| Crystal | Symmetry | System | Method | Remark | CBM effective mass [m_e] | measured |
|---|---|---|---|---|---|---|
| LaLuTaNbO8 | P2 | +1% biaxial strain in the (010) plane | LAK | - | 2.86 | - |
| monoclinic Ga2Al2SnO8 | No. 12 | biaxially strained by -1% in the (100) plane | PBEsol | - | 0.32 | - |
| GaTe | - | nanosheet, -0.5% in-plane biaxial strain | LDA | - | 0.31 | - |
| rhombohedral GaAlN2 | No. 160 | biaxially strained by +1% in the (0001) plane | PBE | - | 0.21 | - |
| monoclinic MgCdZn2Te4 | No. 6 | biaxially strained by -2.25% in the (001) plane | PBE+D3 | - | 0.11 | - |
| tetragonal KYSn2O6 | No. 121 | - | LDA | - | 0.30 | - |
| monoclinic Y2HfZrO7 | No. 8 | at the lattice parameters of Y2HfGeO7 | PBE | - | 0.51 | - |
| trigonal Bi3Te2Se | No. 156 | biaxially strained by -1.6% in the (0001) plane | PBE+D3(BJ) | doubtful: the gap is so narrow that the bands may be inverted | 0.11 | - |
| orthorhombic TiSnSi2O8 | No. 59 | - | PBE | - | 1.61 | - |
| tetragonal KLaHf2O6 | No. 121 | - | LAK | doubtful | 2.36 | - |
| LaLuAl2O6 | P-3m1 | at 3 GPa | r2SCAN | - | 0.40 | - |
| Sb2Ge3O9 | - | nanosheet, in-plane uniaxial ε = +1.5%, ⊥ shortest lattice translation, other dimensions kept constant | LDA | - | 5.35 | - |
| 3C-SiC | F-43m | - | LDA | - | 0.29 | electron mass 0.31 m_e (zincblende) |
| monoclinic Sn3Ge3N8 | No. 6 | biaxially strained by +0.75% in the (001) plane | PBEsol | - | 0.16 | - |
| tetragonal Pb3ZrHf2O9 | No. 99 | - | rev-vdW-DF2 | - | 0.32 | - |
| hexagonal SnCd3Br8 | No. 187 | - | LDA | doubtful | 0.93 | - |
| rhombohedral Mg2Zn3S4Se | No. 160 | biaxially strained by +4.5% in the (0001) plane | mBJ | - | 0.28 | - |
| MgPb4Se3Te2 | Cm | - | PBE | doubtful | 0.21 | - |
| cubic Na3CuCl4 | No. 215 | - | PBE | - | 0.43 | - |
| SnWO5 | Pm | +0.75% biaxial strain in the (010) plane | PBE | doubtful | 0.68 | - |
| monoclinic SrSn3O4 | No. 8 | - | rev-vdW-DF2 | - | 0.73 | - |
| Hf3Sn3N8 | R3 | - | PBEsol | - | 0.27 | - |
| tetragonal CsReS4 | No. 141 | - | PBE | - | 0.97 | - |
| orthorhombic ScPb2NbO6 | No. 25 | -3% biaxial strain in (010), no Poisson relaxation | mBJ | doubtful | 1.05 | - |